Calculated properties

A Hf atom (bonded to 6 O at 2.02 to 2.22 Å and 1 H at 2.20 Å; bonded to the added H; 3.4 Å into the amorphous Hf0.5Zr0.5O2 from the interface) at interstitial H (charge -2; spin moment 1 μB; 4.5 Å into the amorphous Hf0.5Zr0.5O2 from the interface) in a stack of a-Hf₀.₅Zr₀.₅O₂/a-SiO₂ stack was studied in PBEsol ΔSCF on HSE06 geometries (remark: atoms' shifts narrowly missed their lab check; one small model of the interface; includes a wider rearrangement of the stack; includes a move of the unpaired electrons, which photoemission may not show; the frozen core made Hf's shifts 21% too large in test molecules), where its final-state (screening) part of the Hf 4f shift (relative to the mean line inside the amorphous Hf0.5Zr0.5O2 without the defect) equals -0.41 eV.